{"formula": "AgAu2Sn intermetallic", "sg": "Cmc2_1", "xc": "SG4", "remark": "doubtful: it includes the strain energy of another functional's geometry", "mixing energy relative to Au3Sn and Ag3Sn in the Cmcm structure [meV/atom]": -12.91}
{"formula": "Ag2AuSn intermetallic", "sg": "Cmcm", "xc": "PBEsol", "remark": "doubtful: the cell and its end members may not have kept one structure", "mixing energy relative to Au3Sn and Ag3Sn in the Cmcm structure [meV/atom]": -18.70}